gaseous InCl(OtBu), name: (tert-butoxo)chloroindium; G0W0@ωB97X-D3(BJ)//ωB97X-D3(BJ) (remark: not checked against measurements); binding energy of occupied level 19 (counted from the highest, with levels of like energy grouped): 25.2 eV; binding energy of occupied level 20 (counted from the highest, with levels of like energy grouped): 25.3 eV; binding energy of occupied level 21 (counted from the highest, with levels of like energy grouped): 25.3 eV; binding energy of occupied level 22 (counted from the highest, with levels of like energy grouped): 30.0 eV
gaseous CoMe(CO)2, name: dicarbonyl(methyl)cobalt; G0W0@ωB97X-D3(BJ)//ωB97X-D3(BJ) (remark: not checked against measurements); binding energy of occupied level 19 (counted from the highest, with levels of like energy grouped): 20.7 eV; binding energy of occupied level 20 (counted from the highest, with levels of like energy grouped): 35.7 eV
gaseous InH(NEt2), name: (diethylamido)hydridoindium; G0W0@ωB97X-D3(BJ)//ωB97X-D3(BJ) (remark: not checked against measurements); binding energy of occupied level 19 (counted from the highest, with levels of like energy grouped): 24.3 eV; binding energy of occupied level 20 (counted from the highest, with levels of like energy grouped): 27.1 eV
gaseous Si(NEtMe)(OMe)2, name: (ethylmethylamido)dimethoxosilicon; G0W0@ωB97X-D3(BJ)//ωB97X-D3(BJ) (remark: not checked against measurements); binding energy of occupied level 19 (counted from the highest, with levels of like energy grouped): 16.5 eV; binding energy of occupied level 20 (counted from the highest, with levels of like energy grouped): 17.6 eV; binding energy of occupied level 21 (counted from the highest, with levels of like energy grouped): 19.8 eV; binding energy of occupied level 22 (counted from the highest, with levels of like energy grouped): 21.8 eV; binding energy of occupied level 23 (counted from the highest, with levels of like energy grouped): 22.5 eV; binding energy of occupied level 24 (counted from the highest, with levels of like energy grouped): 24.0 eV
gaseous MoCl4(OtBu), name: (tert-butoxo)tetrachloromolybdenum; G0W0@ωB97X-D3(BJ)//ωB97X-D3(BJ) (remark: not checked against measurements); binding energy of occupied level 19 (counted from the highest, with levels of like energy grouped): 16.7 eV; binding energy of occupied level 20 (counted from the highest, with levels of like energy grouped): 17.5 eV; binding energy of occupied level 21 (counted from the highest, with levels of like energy grouped): 20.0 eV; binding energy of occupied level 22 (counted from the highest, with levels of like energy grouped): 23.6 eV; binding energy of occupied level 23 (counted from the highest, with levels of like energy grouped): 24.2 eV; binding energy of occupied level 24 (counted from the highest, with levels of like energy grouped): 24.9 eV
gaseous Hf(MeCp)(NMe2), name: (dimethylamido)(methylcyclopentadienyl)hafnium; G0W0@ωB97X-D3(BJ)//ωB97X-D3(BJ) (remark: not checked against measurements; a ground state's spin is unsure; spin-contaminated); binding energy of occupied level 19 (counted from the highest, with levels of like energy grouped): 21.4 eV; binding energy of occupied level 20 (counted from the highest, with levels of like energy grouped): 22.4 eV; binding energy of occupied level 21 (counted from the highest, with levels of like energy grouped): 22.4 eV; binding energy of occupied level 22 (counted from the highest, with levels of like energy grouped): 23.9 eV; binding energy of occupied level 23 (counted from the highest, with levels of like energy grouped): 26.7 eV; binding energy of occupied level 24 (counted from the highest, with levels of like energy grouped): 27.0 eV
gaseous TiCl3(Me-amd), name: trichloro(N,N'-dimethylacetamidinato)titanium; G0W0@ωB97X-D3(BJ)//ωB97X-D3(BJ) (remark: not checked against measurements); binding energy of occupied level 19 (counted from the highest, with levels of like energy grouped): 24.0 eV; binding energy of occupied level 20 (counted from the highest, with levels of like energy grouped): 24.0 eV; binding energy of occupied level 21 (counted from the highest, with levels of like energy grouped): 24.2 eV; binding energy of occupied level 22 (counted from the highest, with levels of like energy grouped): 24.3 eV; binding energy of occupied level 23 (counted from the highest, with levels of like energy grouped): 27.5 eV; binding energy of occupied level 24 (counted from the highest, with levels of like energy grouped): 30.3 eV
gaseous WO2H(OiPr), name: hydrido(isopropoxo)dioxotungsten; G0W0@ωB97X-D3(BJ)//ωB97X-D3(BJ) (remark: not checked against measurements); binding energy of occupied level 19 (counted from the highest, with levels of like energy grouped): 28.2 eV; binding energy of occupied level 20 (counted from the highest, with levels of like energy grouped): 31.5 eV
gaseous CoI3, name: cobalt triiodide; G0W0@ωB97X-D3(BJ)//ωB97X-D3(BJ) (remark: not checked against measurements); binding energy of occupied level 19 (counted from the highest, with levels of like energy grouped): 21.7 eV
gaseous Co(EtCp), name: (ethylcyclopentadienyl)cobalt; G0W0@ωB97X-D3(BJ)//ωB97X-D3(BJ) (remark: not checked against measurements); binding energy of occupied level 19 (counted from the highest, with levels of like energy grouped): 17.1 eV; binding energy of occupied level 20 (counted from the highest, with levels of like energy grouped): 17.5 eV; binding energy of occupied level 21 (counted from the highest, with levels of like energy grouped): 20.1 eV; binding energy of occupied level 22 (counted from the highest, with levels of like energy grouped): 21.8 eV; binding energy of occupied level 23 (counted from the highest, with levels of like energy grouped): 24.4 eV; binding energy of occupied level 24 (counted from the highest, with levels of like energy grouped): 26.4 eV
gaseous Ru(acac)(CO), name: (acetylacetonato)(carbonyl)ruthenium; G0W0@ωB97X-D3(BJ)//ωB97X-D3(BJ) (remark: not checked against measurements); binding energy of occupied level 19 (counted from the highest, with levels of like energy grouped): 17.6 eV; binding energy of occupied level 20 (counted from the highest, with levels of like energy grouped): 18.2 eV; binding energy of occupied level 21 (counted from the highest, with levels of like energy grouped): 19.4 eV; binding energy of occupied level 22 (counted from the highest, with levels of like energy grouped): 22.7 eV; binding energy of occupied level 23 (counted from the highest, with levels of like energy grouped): 24.0 eV; binding energy of occupied level 24 (counted from the highest, with levels of like energy grouped): 24.7 eV
gaseous c-C4F6, name: hexafluorocyclobutene; G0W0@ωB97X-D3(BJ)//ωB97X-D3(BJ) (remark: not checked against measurements); binding energy of occupied level 19 (counted from the highest, with levels of like energy grouped): 40.1 eV
gaseous CuCp2, name: bis(cyclopentadienyl)copper; G0W0@ωB97X-D3(BJ)//ωB97X-D3(BJ) (remark: not checked against measurements); binding energy of occupied level 19 (counted from the highest, with levels of like energy grouped): 13.5 eV; binding energy of occupied level 20 (counted from the highest, with levels of like energy grouped): 13.5 eV; binding energy of occupied level 21 (counted from the highest, with levels of like energy grouped): 13.6 eV; binding energy of occupied level 22 (counted from the highest, with levels of like energy grouped): 13.7 eV; binding energy of occupied level 23 (counted from the highest, with levels of like energy grouped): 13.9 eV; binding energy of occupied level 24 (counted from the highest, with levels of like energy grouped): 17.2 eV
gaseous Nb(NEt2)2, name: bis(diethylamido)niobium; G0W0@ωB97X-D3(BJ)//ωB97X-D3(BJ) (remark: not checked against measurements); binding energy of occupied level 19 (counted from the highest, with levels of like energy grouped): 22.7 eV; binding energy of occupied level 20 (counted from the highest, with levels of like energy grouped): 24.3 eV; binding energy of occupied level 21 (counted from the highest, with levels of like energy grouped): 27.0 eV; binding energy of occupied level 22 (counted from the highest, with levels of like energy grouped): 37.3 eV; binding energy of occupied level 23 (counted from the highest, with levels of like energy grouped): 38.5 eV
gaseous La(iPrCp)2, name: bis(isopropylcyclopentadienyl)lanthanum; G0W0@ωB97X-D3(BJ)//ωB97X-D3(BJ) (remark: not checked against measurements); binding energy of occupied level 19 (counted from the highest, with levels of like energy grouped): 21.8 eV; binding energy of occupied level 20 (counted from the highest, with levels of like energy grouped): 23.3 eV; binding energy of occupied level 21 (counted from the highest, with levels of like energy grouped): 24.0 eV; binding energy of occupied level 22 (counted from the highest, with levels of like energy grouped): 24.3 eV; binding energy of occupied level 23 (counted from the highest, with levels of like energy grouped): 24.8 eV; binding energy of occupied level 24 (counted from the highest, with levels of like energy grouped): 24.9 eV
gaseous Ir(hfac)(CO)2, name: dicarbonyl(hexafluoroacetylacetonato)iridium; G0W0@ωB97X-D3(BJ)//ωB97X-D3(BJ) (remark: not checked against measurements); binding energy of occupied level 19 (counted from the highest, with levels of like energy grouped): 17.1 eV; binding energy of occupied level 20 (counted from the highest, with levels of like energy grouped): 17.2 eV; binding energy of occupied level 21 (counted from the highest, with levels of like energy grouped): 17.3 eV; binding energy of occupied level 22 (counted from the highest, with levels of like energy grouped): 18.2 eV; binding energy of occupied level 23 (counted from the highest, with levels of like energy grouped): 18.9 eV; binding energy of occupied level 24 (counted from the highest, with levels of like energy grouped): 19.0 eV
gaseous FeI(CO)2, name: dicarbonyliodoiron; G0W0@ωB97X-D3(BJ)//ωB97X-D3(BJ) (remark: not checked against measurements); binding energy of occupied level 19 (counted from the highest, with levels of like energy grouped): 36.1 eV
gaseous CoCl2Br, name: bromodichlorocobalt; G0W0@ωB97X-D3(BJ)//ωB97X-D3(BJ) (remark: not checked against measurements); binding energy of occupied level 19 (counted from the highest, with levels of like energy grouped): 16.2 eV; binding energy of occupied level 20 (counted from the highest, with levels of like energy grouped): 16.5 eV; binding energy of occupied level 21 (counted from the highest, with levels of like energy grouped): 24.2 eV; binding energy of occupied level 22 (counted from the highest, with levels of like energy grouped): 24.7 eV; binding energy of occupied level 23 (counted from the highest, with levels of like energy grouped): 25.0 eV; binding energy of occupied level 24 (counted from the highest, with levels of like energy grouped): 25.4 eV